Compound & Symmetry & Functional & Remark & Result \\
\hline
Ac2GeBr2 & R-3m & r²SCAN+rVV10 & - & electric field gradient Vzz at Br -2.62 ×10²¹ V/m²; EFG asymmetry parameter η at the Br site 0.00; absolute value of the nuclear quadrupole coupling constant of bromine 19.5 MHz; highest Br NQR frequency 9.77 MHz \\
CsCl-type LuCd & Pm-3m & DFT-r2SCAN & - & bulk modulus B 69 GPa \\
ThNpS2 & R-3m & DFT-r2SCAN & - & magnetic moment 1.0 μ_B/atom \\
CaAuGaAl2 & I4mm & DFT-r2SCAN & metallic, and in good metals electrons carry most of the heat & electronic thermal conductivity LσT at 300 K (Wiedemann–Franz) 65 W m⁻¹ K⁻¹; bulk/shear modulus ratio 1.87; P-wave velocity VP 4.79 km s⁻¹; shear wave velocity 2.67 km s⁻¹; Debye-averaged speed of sound 2.98 km s⁻¹; Debye temperature (ΘD) 328 K; lower limit of lattice thermal conductivity 0.77 W m⁻¹ K⁻¹ \\
Mg5IrPt4 & P4/mmm & DFT-r2SCAN & - & electronic density of states at the Fermi level N(EF) 0.30 per eV per atom \\
Nb3Pt2N & P4132 & DFT-r2SCAN & - & electric field gradient Vzz at Nb 5.85 ×10²¹ V/m²; EFG asymmetry parameter η at the Nb site 0.62; absolute value of the nuclear quadrupole coupling constant of niobium 45.2 MHz; highest Nb NQR frequency 7.30 MHz; electric field gradient Vzz at N 0.33 ×10²¹ V/m²; EFG asymmetry parameter η at the N site 0.00 \\
cubic Rb2SnI6 & - & r²SCAN+rVV10 shifted to the HSE06 gap & - & long-wavelength index of refraction 2.18; high-frequency dielectric constant ε∞ 4.77; n(589 nm) 2.21; absorption threshold for vertical transitions at α = 1 μm⁻¹ 1.26 eV; calculated onset energy in excess of the band gap Eg 0.58 eV; absorption threshold for vertical transitions at α = 10 μm⁻¹ 2.23 eV \\
Ba2Pt4CuSn3 & P-4m2 & DFT-r2SCAN & - & average Bader volume of Ba 25.1 Å³; average Bader volume of Pt 26.4 Å³; average Bader volume of Cu 15.7 Å³; average Bader volume of Sn 20.6 Å³ \\